With GGA-PBEsol, we obtain for Mg2CdZn2Se5 in R3m, #160 (+1% biaxial strain in the (0001) plane) (remark: without LO-TO splitting) a top zone-centre optical mode of 312 cm^-1.
With r2SCAN meta-GGA, we obtain for Cd2HgTe3 in P-4m2, #115 (remark: without LO-TO splitting) a top zone-centre optical mode of 155 cm^-1.
Calculations on Sc4Se3SCl4 in Fmm2 (+2% biaxial strain in the (001) plane) with rVV10 (remark: without LO-TO splitting) yield a top zone-centre optical mode of 302 cm^-1.
With CHGNet 0.3.0 (machine-learned potential), we obtain for Ni4Au in R-3m, #166 (remark: without LO-TO splitting) a top zone-centre optical mode of 275 cm^-1.
Calculations on Ni2Si3 in P63/mmc (on the lattice of Pt2Si3) with PET-OMat-S (machine-learned potential) (remark: without LO-TO splitting) yield a top zone-centre optical mode of 256 cm^-1.
Calculations on YHBr2 in P63/mmc, #194 (-1.2% biaxial strain in the (0001) plane) with r2SCAN+D3(BJ) (remark: without LO-TO splitting) yield a top zone-centre optical mode of 1179 cm^-1.
With WC, we obtain for HfTiZn2 in Fm-3m, #225 (remark: without LO-TO splitting) a top zone-centre optical mode of 227 cm^-1.
Calculations on HfRu2B2 in I4/mmm, #139 (at 12 GPa) with HISS+SOC (remark: without LO-TO splitting) yield a top zone-centre optical mode of 516 cm^-1.